First-principles data

Formula, System, Functional, Remark, Result
"AlSe/ZrS2 bilayer with AlSe in the GaSe structure on top, parallel, AbC BccB stacking", "sites lettered from the bottom, anions in capitals, strained to a common lattice", LDA, not checked against measurements, energy relative to AbC AbbA stacking 20.84 meV per unit cell; interlayer distance between facing atomic planes 3.048 Å; dipole potential step (upper vacuum relative to lower vacuum) 117.2 mV; interlayer C-mode frequency (rigid-layer approximation) 12.6 cm-1; rigid-layer breathing mode frequency 35.0 cm-1
a bilayer of GaSe-type Ga2SSe (Se-Ga-Ga-S from the bottom) on HfS2 with its upper layer shifted 7/12 of the cell's long diagonal from AbC CaaC stacking, "sites lettered from the bottom, anions in capitals, strained to a common lattice, AbC AbbA is at 1/3", r²SCAN+rVV10, not checked against measurements, energy relative to AbC AbbA stacking 13.81 meV per unit cell; interlayer distance between facing atomic planes 3.277 Å; dipole potential step (upper vacuum relative to lower vacuum) -180.7 mV
parallel bilayer of GaSe-type AlSe on HfSe2 midway between AbC AbbA and AbC BccB stacking, "sites lettered from the bottom, anions in capitals, strained to a common lattice", HSE06-D3(BJ) on r²SCAN+rVV10 geometries, "not checked against measurements; sensitive to the layer spacing, which this method didn't relax", energy relative to AbC AbbA stacking 30.91 meV per unit cell
bilayer of GaSe-type Ga2SSe (S-Ga-Ga-Se from the bottom) on SnS2 in AbC BccB stacking, "sites lettered from the bottom, anions in capitals, strained to a common lattice", rev-vdW-DF2, not checked against measurements; sensitive to the choice of valence shells, energy relative to AbC AbbA stacking 4.26 meV per unit cell; interlayer distance between facing atomic planes 3.059 Å
bilayer of GaSe-type Ga2SeTe (Se-Ga-Ga-Te from the bottom) on SnSe2 midway between AbC AbbA and AbC BccB stacking, "sites lettered from the bottom, anions in capitals, strained to a common lattice", LDA, "not checked against measurements; rough, as the gap is nearly or fully closed", energy relative to AbC AbbA stacking 28.64 meV per unit cell; interlayer distance between facing atomic planes 3.059 Å; dipole potential step (upper vacuum relative to lower vacuum) 549.6 mV
a bilayer of GaSe-type GaInS2 (S-Ga-In-S from the bottom) on PtSe2 in AbC BccB stacking, "sites lettered from the bottom, anions in capitals, strained to a common lattice", optB86b-vdW, not checked against measurements; sensitive to the choice of valence shells, energy relative to AbC AbbA stacking 12.25 meV per unit cell; interlayer distance between facing atomic planes 3.102 Å
bilayer of GaSe-type GaInS2 (S-Ga-In-S from the bottom) on SnSe2 with its upper layer shifted 7/12 of the cell's long diagonal from AbC CaaC stacking, "sites lettered from the bottom, anions in capitals, strained to a common lattice, AbC AbbA is at 1/3", r²SCAN+rVV10, not checked against measurements, energy relative to AbC AbbA stacking 10.15 meV per unit cell; interlayer distance between facing atomic planes 3.235 Å; dipole potential step (upper vacuum relative to lower vacuum) -317.0 mV
bilayer of GaSe-type GaInS2 (S-In-Ga-S from the bottom) on ZrS2 in AbC CaaC stacking, "sites lettered from the bottom, anions in capitals, strained to a common lattice", LDA, not checked against measurements, energy relative to AbC AbbA stacking 64.32 meV per unit cell; interlayer distance between facing atomic planes 3.424 Å; dipole potential step (upper vacuum relative to lower vacuum) 530.1 mV
parallel bilayer of GaSe-type AlSe on PtSe2 in AbC CaaC stacking, "sites lettered from the bottom, anions in capitals, strained to a common lattice", optB86b-vdW, not checked against measurements; sensitive to the choice of valence shells, energy relative to AbC AbbA stacking 76.71 meV per unit cell; interlayer distance between facing atomic planes 3.778 Å
bilayer of GaSe-type Ga2SSe (S-Ga-Ga-Se from the bottom) on PtSe2 midway between AbC AbbA and AbC BccB stacking, "sites lettered from the bottom, anions in capitals, strained to a common lattice", optB86b-vdW, not checked against measurements; sensitive to the choice of valence shells, energy relative to AbC AbbA stacking 21.88 meV per unit cell; interlayer distance between facing atomic planes 3.185 Å